Computed values

Formula & Space group & System & Functional & Largest In–ligand distance in the first coordination shell [Å] & Mean transverse normal strain [%] \\
\hline
ScIn2AlO6 & Cm, no. 8 & -1% axial strain in the [100] direction & DFT (PBE) & 2.309 & 0.279 \\